Calculated properties

r2SCAN meta-GGA predicts that the (20-21) surface of LaMn2Ni3 (P6/mmm) has a surface energy of 1.6 J/m2.
r2SCAN meta-GGA gives Cu$_{2}$ZnGeSeS$_{3}$(021) (Cm, No. 8) (remark: may be polar) a surface energy of 0.5 J/m2.
r2SCAN+rVV10 predicts that the (20-21) surface of hcp Tm (P63/mmc) has a surface energy of 1.3 J/m2.
r2SCAN meta-GGA predicts that IrIn(110) (Pm$\bar{3}$m, No. 221) has a surface energy of 1.1 J/m2.
r2SCAN meta-GGA gives Ta$_{3}$Al(010) (Cmcm, No. 63) a surface energy of 2.4 J/m2.
r2SCAN+rVV10 gives RbPb$_{2}$Sn$_{2}$(105) (I4/mmm, No. 139) a surface energy of 0.4 J/m2.
r2SCAN meta-GGA gives Li$_{2}$ZnSiTe$_{4}$(101) (I$\bar{4}$2m, No. 121) (remark: perhaps lowered by a distortion) a surface energy of 0.5 J/m2.
r2SCAN meta-GGA gives the (411) surface of Hf5Ge3 (I4/mcm) a surface energy of 1.9 J/m2.
r2SCAN+rVV10 gives chalcopyrite CdSiP$_{2}$(101) (remark: perhaps lowered by a distortion) a surface energy of 1.1 J/m2.
r2SCAN meta-GGA gives double perovskite LiNd$_{2}$OsO$_{6}$(10$\bar{2}$) a surface energy of 1.2 J/m2.
r2SCAN meta-GGA predicts that In$_{2}$V$_{2}$O$_{7}$(110) (C2/m, No. 12) has a surface energy of 0.9 J/m2.
r2SCAN meta-GGA predicts that inverse perovskite Sc$_{3}$InN(210) has a surface energy of 1.9 J/m2.